Calculated properties

formula	space group	system	method	mean atomic volume [Å^3/atom]
InGa3P3As	R3m	-	MS0	22.3
C5N4	R3c	external pressure of 2 GPa	PBEsol+D3(BJ)	11.8